Computed values

Sb2SSeTe, ultrathin sheet, bilayer, parallel stacking, Te over Se by PBEsol+D3(BJ) => calculated band-gap energy 0.35 eV